DFT results

DFT (PBEsol) gives a (101)-oriented slab of Nb2Ta5 (about 10 Å thick ({710} on the underlying cubic axes), with V for the outermost Ta) a mean distance to the nearest neighbour of 2.713 Å, a height between the outermost atoms of 8.513 Å and a distance from a replaced site to the nearest atom of the rest of the film of 2.585 Å.